## BeSe (F-43m, No. 216), cleavage along the (100) plane, with a stepped cut in a cell of 5.17 × 5.17 Å
r2SCAN meta-GGA results
remark: not checked against measurements; may depend on the slab's thickness
Griffith work of fracture after relaxation (both fracture surfaces together, lowest-energy structure identified by r2SCAN): 1.882 J m⁻²

## LiF (Fm-3m, No. 225), cleavage along the (211) plane, with a stepped cut in a cell of 5.64 × 6.91 Å
r2SCAN+rVV10 on r2SCAN geometries results
remark: not checked against measurements; the clean faces are a reconstruction, which may need heat to form
Griffith work of fracture after relaxation (both fracture surfaces together, lowest-energy structure identified by r2SCAN): 1.987 J m⁻²